## fluorinated monoclinic HfO2(-111), with 18.3 F per nm², surface Hf atom (bonded to 3 O and 4 F, and to Cl of the adsorbate; 2.0 Å below the adsorbate-free surface's top heavy atom) beside intact adsorbed ZrCl4, coverage 0.76 per nm²
r2SCAN ΔSCF on r2SCAN+rVV10 geometries results
remark: its lab check passed, but had no case like this; the surface is metastable, as it has a lower form; partly dissociated, with a bond stretched by over 18%; its calibration, in a metal, may not carry over; less sure, as electrons probably drifted into a level that the hole pulls down; less sure for a transition metal in a compound
BE(Hf 4f7/2) relative to E_vac of the surface prior to adsorption (single-line experimental calibration): 24.80 eV

## InAlP2 (P-4m2) with Ge on 3.12% of the In sites (3.4×10²⁰ cm⁻³), ordered alloy, periodic array of neutral dopants, at the undoped r2SCAN lattice, no spin-orbit coupling
TASK on r2SCAN geometries results
remark: not checked against measurements; one dopant per cell can't show mixed charge states
number of free carriers each dopant contributes to the host bands: 0.00

## AlN (aluminum nitride), Zr_{Al}–Zr_{Al}, Q = -1, S = 1/2, point group ~Cs
DD-PBE0 on HSE06 geometries results
total aluminum spin population: 0.20 electrons
total nitrogen spin population: 0.26 electrons
total zirconium spin population: 0.53 electrons

## fluorinated β-Ga2O3(010), with 2.9 terminal F and 8.7 bridging F per nm², surface Ga atom (bonded to 5 O and F; 2.9 Å below the adsorbate-free surface's top heavy atom) beside reacted SiMe3Cl (split into C3H9Si (on F) and Cl (on Ga)), coverage 0.73 per nm²
PBEsol ΔSCF on r2SCAN+rVV10 geometries results
remark: its lab check passed, but had no case like this; the surface is metastable, as it has a lower form; other products may be lower
EB(Ga 2p3/2) − EB(substrate Ga 2p3/2): 0.00 eV

## second transition state in the aqueous cleavage of the Si-O bond of Si(OH)3-OAl(OH)2(H2O) (a cluster model of a silicate of Al) by water, 3 further explicit waters, in pure water, associative path; at this point: H transfer
ωB97M-V/SMD//B3LYP-D4 results
Si-O Wiberg bond order (bond to the leaving group): 0.56
IAO charge on the central Si atom: 1.89 e
leaving-oxygen IAO charge: -0.83 e

## the aqueous cleavage of the Si-Cl bond of Si(SiH3)3-Cl (a cluster model of silicon after a halogen's etch) by water, 6 further explicit waters, in pure water, direct path with no adduct
ωB97M-V/SMD//B3LYP-D4 results
remark: this method missed its lab check
ΔG‡(25 °C, largest rise from reactants or any earlier minimum): 31.7 kJ/mol
log10 of the Eyring rate constant per bond (s⁻¹) in pure water at 25 °C: 7.2

## P42/nmc tetragonal Hf0.5Zr0.5O2 containing 6.25% magnesium and 12.5% niobium on the metal sites, zero pressure, one Hf13Zr13Nb4Mg2O64 SQS
r2SCAN results
remark: the same calculation in r2SCAN+rVV10 missed its lab check; the tetragonal cell is distorted, and is tetragonal only on average
average low-frequency dielectric constant at constant strain: 40.0
smallest principal value of εr^S (static): 19.3
intermediate principal static dielectric constant (strain-clamped): 44.6
largest eigenvalue of the static dielectric tensor at fixed strain: 56.0

## fluorinated wurtzite ZnO(0001), with 5.6 bridging F per nm², Si atom (in C3H9Si; bonded to 3 C, and to F of the surface) of reacted SiMe3Cl (split into C3H9FSi (with F from the slab, with no bond to the surface) and Cl (on Zn)), coverage 0.92 per nm²
r2SCAN+rVV10 results
remark: the slab has an unscreened polarization field; other products may be lower
distance from Si to its nearest bonded C neighbour: 1.85 Å
length of the longest silicon–carbon bond: 1.86 Å
silicon–fluorine bond distance to the surface: 1.66 Å
z coordinate relative to the highest non-hydrogen atom of the slab without adsorbate: 2.2 Å

## individual cobalt adatom on a two-monolayer pseudomorphic nickel film on Cu(100)
transition-state theory on r2SCAN+rVV10 with PBEsol's prefactor results
remark: not checked against measurements; the added element's arrangement is assumed; the prefactor is assumed, and may be tenfold off
single-path rate of place exchange between adatom and surface atom at 25 °C: 0.00019 s⁻¹
single-path rate of place exchange between adatom and surface atom at 100 °C: 0.36 s⁻¹
single-path rate of place exchange between adatom and surface atom at 250 °C: 1900 s⁻¹
single-path rate of place exchange between adatom and surface atom at 400 °C: 230000 s⁻¹

## a-Ga-Zn-O (cation ratio Ga:Zn = 1:1), Zn atom (neighbours O at 1.92, 2.06 and 2.19 Å; H at 1.65 Å; nearest metal Ga at 2.68 Å; 1.65 Å from the defect) at an O vacancy with one H 2.8 Å away (charge -1; as H on metal; the missing O was bonded to 2 Ga and 1 Zn; the metals nearest to the vacant site are Ga at 1.5 Å, Zn at 1.9 Å, Ga at 2.1 Å, Zn at 3.3 Å and Ga at 3.4 Å)
HSE06 on r2SCAN geometries results
remark: such values missed their lab check; a learned potential made the glass; metals trap two of the electrons
⁶⁷Zn NQCC (C_Q): 41.5 MHz
EFG asymmetry parameter η: 0.62

## WS2 (tungsten disulfide), primary knock-on tungsten atom, 2H phase, one run with a 32.6 eV PKA bonded to 6 S atoms, 150-atom cell at 0 K, r2SCAN+rVV10 lattice constants, PKA launched ~3° off [-1010] and 38° from the vector to a bonded neighbour, aimed 1.5 Å wide of the S atom 1.9 Å in front
r2SCAN molecular dynamics results
remark: may be off, as a trajectory didn't conserve energy well
distance between the recoiling atom and its original site 97.92 fs into the recoil: 2.26 Å
distance between the recoiling atom and its original site 139.74 fs into the recoil: 2.64 Å
distance between the recoiling atom and its original site 208.82 fs into the recoil: 2.96 Å
distance between the recoiling atom and its original site 312.97 fs into the recoil: 3.09 Å
distance between the recoiling atom and its original site 472.44 fs into the recoil: 3.18 Å
distance between the recoiling atom and its original site 706.75 fs into the recoil: 3.70 Å

## bare GaN(10-10), ordered monolayer of the carboxylic acid C12H24O3 (R-COOH → RCOO* + H*, R = 11-hydroxyundecyl, H* on a surface anion), 2.43 molecules per nm², 2 per cell
BEEF-vdW on rev-vdW-DF2 geometries results
remark: this kind of calculation missed its lab check; such changes were mostly too negative
coating-induced vacuum level shift without band bending: -1.31 eV

## pristine Cu2O(111), C atom (in C5H8N2; bonded to H, C and N; one of 2 alike) of reacted 1,3-dimethylimidazol-2-ylidene (turned into C5H8N2O (with O from the slab, with no bond to the surface)), adsorbed at an areal density of 0.81/nm²
HSE06 ΔSCF on r2SCAN+rVV10 geometries results
remark: not checked against measurements; another termination may be more stable; the surface is metastable, as it has a lower form; includes a rearrangement of the slab; other products may be lower; less sure, as electrons probably drifted into a level that the hole pulls down
core-level C 1s binding-energy shift (relative to C bonded to H, C and N in gaseous IMe): 0.53 eV

## solid Fe2(C2H4OSe2)(CO)6 (C2H4OSe2 has SMILES [Se-]COC[Se-]), molecular crystal, space group P21, 2 formula units per primitive cell, an ordered model of a disordered crystal
PBE0-D4//rev-vdW-DF2 results
remark: the same calculation in rev-vdW-DF2 missed its lab check on differences between like compounds; melting and decomposition are ignored; this method overstates metal-organics' vapor pressures, on average over tenfold
log10(p_vap/Pa) at 25 °C: -0.3
log10(p_vap/Pa) at 75 °C: 2.2
log10(p_vap/Pa) at 125 °C: 4.1
T_subl at p_sat = 1 Torr: 346 K

## H2O(a) → OH(a) + H(a) on the Rh(111) surface with a preadsorbed fluorine density of 11.9 atoms/nm², supercell area of 1.01 nm²
harmonic transition-state theory on rev-vdW-DF2 results
remark: this method missed its lab check on clean surfaces' barriers
base-10 logarithm of the forward reaction rate constant in s⁻¹ at 200 °C: -11.5
base-10 logarithm of the forward reaction rate constant in s⁻¹ at 300 °C: -7.2
base-10 logarithm of the forward reaction rate constant in s⁻¹ at 400 °C: -4.1
log10 of the backward rate constant in site⁻¹ s⁻¹ at 300 °C and unit coverages: 9.2
common logarithm of the reaction probability per surface collision from the gas phase at 300 °C, layer blocking not included: -11.3

## bare TiO2-terminated tetragonal SrTiO3(001) after adsorption of 5.0 HCl per nm², reaction HCl(g) → HCl(surface, split or whole), 1.21 nm² supercell
r2SCAN+rVV10 results
remark: not checked against measurements; a rebuilt layer, which a real surface needn't reach
mean energy of reaction for building up this coverage from zero: -1.75 eV
avg. reaction energy, initial coverage 2.5 nm⁻², final coverage as stated: -1.66 eV